Computed values

revPBE gives ScNb2VB4 (P1) (P1 order with 59% unlike pairs) (remark: doubtful: it includes the strain energy of another functional's geometry) a formation energy of -0.70 eV/atom. MACE-MPA-0 (machine-learned potential) gives HfTi$_2$CN$_2$ (I4mm) a volume of 10.6 Å³/atom.